rev-vdW-DF2 run on bare monoclinic HfO2(-111), ordered monolayer of the amine C6H7N (R-NH2 → RNH2*, R = phenyl), 4.58 molecules per nm², 2 per cell (remark: this kind of calculation missed its lab check; such changes were mostly too negative; protons moved, so the layer isn't quite the equation's product) finished: change in work function on coating (the step in the vacuum level, with no band bending) = -1.24 eV
rev-vdW-DF2 run on substitutional C on the Si site 3.1 Å below the Ni-terminated δ-Ni2Si(100) surface, axis convention b < a < c (remark: this method missed its lab check on pure metals) finished: segregation energy (from the like site 3.5 Å deep, negative if this site is favored) = 0.09 eV
r2SCAN with semicore states run on reduced-density amorphous InGaZnO4 (ρ = 4.75 g cm⁻³), In atom (bonded to 6 O at 2.06 to 2.56 Å), pristine structure from quench run 1 (remark: such values missed their lab check, which had only other elements; a learned potential made the glass) finished: quadrupole coupling C_Q of ¹¹⁵In = 393 MHz
LAK + Landauer transport run on interstitial N at the Σ3 (111)[1-10] symmetric tilt grain boundary in CsCl-type RuAl, boundary loaded with 6.49 solute atoms per nm² (remark: the same calculation in r2SCAN missed its lab check on pure metals' clean boundaries; the solute hardly binds there; the solute's site lies off the boundary plane; the functionals differ widely on the added resistance; may not be converged) finished: specific resistance added to the clean boundary's = 0.47 fΩ m², specific resistance = 2.00 fΩ m², mean electron reflection probability = 73.4 %, Landauer conductance per area = 0.3680 ×10¹⁵ S/m²
CCSD(T)//ωB97X-D3(BJ) run on the gas-phase dissociative electron attachment e⁻ + WO2H2 → WO2H + H⁻ (remark: not checked against measurements; some of this molecule's thresholds have a large triples correction) finished: thermochemical threshold energy at 0 K = 2.73 eV
r2SCAN on r2SCAN+rVV10 geometries run on clean (100) surface of silicon with p(2×2) ordering of buckled dimers, C atom (bonded to 3 C) of intact adsorbed Pt(MeCp)Me3, at a coverage of 0.85/nm² (remark: partly dissociated, with a bond stretched by over 18%; at best metastable, as a reacted form is lower; less sure, as electrons probably drifted into a level that the hole pulls down) finished: Bader charge of C (with the core hole, counting its charge) = -1.22 e, adsorbate's gain of Bader electrons with the core hole (which overstates the charge transfer) = 0.24
rev-vdW-DF2 run on surface-bound Zn(C2H5)(acac) on Mo(110), acac: acetylacetonate (remark: some starts fell apart, so it may be short-lived) finished: shortest bond from adsorbate Zn to surface Mo = 2.72 Å, shortest bond from adsorbate H to surface Mo = 2.04 Å, shortest bond from adsorbate C to surface Mo = 2.26 Å, shortest bond from adsorbate O to surface Mo = 2.04 Å, Zn-C bond length within the adsorbate = 1.98 Å, longest C-C bond length within the adsorbate = 1.52 Å
ωB97M-V//ωB97X-D3(BJ) run on gas-phase ion-pair formation e⁻ + AlHMe2 → AlMe2⁺ + H⁻ + e⁻ (remark: not checked against measurements) finished: thermochemical threshold energy at 0 K = 8.92 eV